## clean surface of InGaZnO4 in the amorphous phase, surface Zn atom (bonded to 3 O, and to N of the adsorbate; 1.6 Å below the adsorbate-free surface's top heavy atom) beside intact adsorbed In(NMe2)3, surface coverage 0.86 nm⁻²
HSE06 ΔSCF on r2SCAN+rVV10 geometries results
remark: its lab check passed, but had no case like this; one small patch, and a learned potential made the glass
core-level Zn 2p3/2 binding-energy shift (relative to the substrate's own line): 0.26 eV

## ordered ZrSb0.5P0.5 (P63/mmc, no. 194), after r2SCAN structural relaxation
r2SCAN + spin-orbit coupling results
product ρλ of resistivity and mean free path (constant mean free path, along a): 36.1 ×10⁻¹⁶ Ω m²
product ρλ of resistivity and mean free path (constant mean free path, along c): 52.0 ×10⁻¹⁶ Ω m²
product ρλ of resistivity and mean free path (constant mean free path, from the conductivity's mean over directions): 40.2 ×10⁻¹⁶ Ω m²

## bare Mo(110), N atom (in C8H24N4Ta; bonded to 2 C and Ta, and to Mo of the surface; N-C 1.46 to 1.47 Å, N-Ta 2.15 Å, N-surface Mo 2.27 Å) of reacted Ta(NMe2)5 (split into C8H24N4Ta (on Mo) and C2H6N (on Mo)), coverage 0.89 per nm²
PBEsol ΔSCF on r2SCAN+rVV10 geometries results
remark: its lab check passed, but had no case like this; other products may be lower
core-level N 1s binding energy (from the Fermi level, calibrated to one measured line): 399.12 eV

## amorphous In-Ga-Zn-O (In:Ga:Zn = 4:2:3), Ga atom (bonded to 4 O; 3.33 Å from the defect) at interstitial H (charge +1; as a hydroxyl; nearest metals Zn at 2.5 Å, In at 2.6 Å, In at 2.9 Å, In at 3.1 Å and Ga at 3.2 Å)
DFT-r2SCAN results
remark: not checked against measurements; a learned potential made the glass; without the cell's charged background, about 0.2 eV higher per unit of positive charge; with the core hole its sign may differ
initial-state Ga 1s binding-energy shift (relative to its element's mean in the defect-free film): 0.25 eV
initial-state Ga 1s binding-energy shift (relative to the same atom without the defect): 0.08 eV

## m-HfO2, defect pair of H in an interstitial position and a N atom occupying an O lattice site, 3-coordinate O site, mean O–Hf bond length 2.08 Å, spin-only moments 1 μB (charge +3) and 0 μB (charge +2), charge +3 in a higher-lying local minimum
DFT-r2SCAN results
remark: it has rearranged away from the named sites; one charge is never the lowest (negative U); the pair isn't bound at some charges; one charge would lose its carrier to a band; the host also self-traps holes; from an extrapolated curve; such barriers missed their lab check, and real ones can be far lower
classical capture barrier from the configuration-coordinate curves (hole capture at charge +2): 0.31 eV
Marcus capture barrier (hole capture at charge +2): 0.32 eV

## N–O bond scission of NO* to N* + O* over Ir(211)
r2SCAN+rVV10//rev-vdW-DF2 results
remark: not checked against measurements
reaction energy (each species adsorbed separately): -1.44 eV

## H-passivated Si(111) surface with one H bonded to each top-layer Si, gain peak (mostly the antisymmetric deformation of CH3 bonded to N; the higher in wavenumber of 2 such) in the infrared difference spectrum (after less before, reacting groups only, field normal to the surface, 20 cm-1 line width) of the step Si-H* + Hf(NEtMe)4 → Si-Hf(NEtMe)3* + HNEtMe, in-plane cell area of 1.2 nm²
r2SCAN+rVV10 results
remark: the product may have lower forms
harmonic wavenumber: 1503 cm-1

## non-crystalline In-Ga oxide of metal composition In:Ga = 1:2, Ga atom (bonded to 4 O; 3.31 Å from the defect) at an O vacancy (charge 0; the missing O was bonded to 4 Ga; nearest metals Ga at 1.8 Å, Ga at 2.1 Å, Ga at 2.3 Å, Ga at 2.3 Å and Ga at 3.2 Å)
LAK on r2SCAN geometries results
remark: such values missed their lab check; a learned potential made the glass
quadrupole coupling C_Q of ⁷¹Ga: -7.8 MHz